Simulation summary

| crystal | symmetry | functional | enthalpy of formation [eV per atom] |
|---|---|---|---|
| Hf2ZrWN4 (hafnium zirconium tungsten nitride) | Pmm2, No. 25 | DFT-r2SCAN | -1.42 |
| Mg3AuGa3Ge2 (magnesium gold gallium germanide) | P-62m, No. 189 | DFT-r2SCAN | -0.23 |